Computed values

Task: estimate the DSH result for rhombohedral Cd4MgS4Se (space group R3m) (ε_biax = +1.6% in the (11-20) plane).
Answer: calculated smallest direct gap 2.202 eV

Task: estimate the RS-DDH result for tetragonal RbAlSiO4 (space group I-4).
Answer: calculated band gap 8.38 eV

Q: What does hybrid DFT (HSE06) give for rhombohedral Hf2GaAl3 (space group R-3m)?
A: The density of states within about 0.2 eV of the Fermi level is 0.241 states/eV per atom.

Task: estimate the DFT (r2SCAN) result for WC-type hafnium monosulfide (space group P-6m2) (ε_biax = -1.2% in the (11-20) plane).
Answer: lattice constant a 3.372 Å, lattice constant c 3.394 Å, density 10.35 g/cm³, mean distance to the nearest neighbour 2.583 Å, shortest distance from Hf to its first shell of neighbours 2.583 Å and longest distance from Hf to its first shell of neighbours 2.595 Å
When unstrained HfS (hexagonal, P-6m2) is measured, a = 3.375, c = 3.435 Å.